DFT results

Formula  Space group  System  Functional  Remark  Specific surface energy [J m⁻²]
V$_{3}$Mo$_{2}$Ru  Cmmm, orthorhombic  (010) surface, 19.2 Å thick film  r2SCAN+D3(BJ)-ATM  -  3.2
Ta$_{4}$WRu  P4/mmm, tetragonal  (110) surface, 6.8 Å thick film  optB88-vdW  doubtful: it includes the strain energy of another functional's geometry  3.1